Computed values

Task: estimate the hybrid DFT (HSE06) result for orthorhombic K$_3$Rb$_3$OS$_2$ (space group Fmm2, No. 42).
Answer: m$_e$* 0.37 m0